SrRuIrSi2 in I-4m2, (100) surface, 12.5 Å film by HSE06 hybrid DFT => calculated band gap Eg 0.00 eV
TaO2I in Cmcm, sheet, 1 layer by TASK => reciprocal of the direction-averaged inverse hole effective mass 0.661 m0
Sc6Si2C(111) slab in Fm-3m, no. 225, slab thickness = 20.0 Å by DFT (PBEsol) => calculated band gap Eg 0.00 eV
Ba2Pt8As (barium platinum arsenide) in Cm, no. 8, neutral antisite As on the Pt sublattice (AsPt) (next to 1 As), supercell of 33 atoms by HSE06 hybrid DFT => D(E) averaged from about 0.4 eV below to about 0.4 eV above EF 0.402 states/eV per atom
ZrW2MoS8 (zirconium tungsten molybdenum sulfide) in Cm, no. 8, neutral interstitial Li (Li_i), relative to the pure elements, supercell of 24 atoms by PET-OMAD-S (machine-learned potential) (remark: doubtful: it includes the strain energy of another functional's geometry) => defect formation enthalpy ΔHf -2.19 eV
vanadium trichloride (VCl3) in P-31m, no. 162, neutral vanadium vacancy (Vac_V), supercell of 24 atoms by HSE06+D3(BJ) => calculated gap between the highest occupied and lowest unoccupied levels 1.707 eV, cell spin magnetic moment 7 Bohr magnetons, largest atomic spin magnetic moment 1.902 Bohr magnetons
L12 VCo3, Zn-on-vanadium substitution (Zn_V), 1-in-8 replacement by r²SCAN+SOC => substitution energy 1.41 eV
ordered Mg0.125Zn0.875O in R3m, no. 160, Al-on-Zn substitution (AlZn) (site 1 of 7), 1-in-21 replacement by HSE06 hybrid DFT => calculated gap between the highest occupied and lowest unoccupied levels 0.000 eV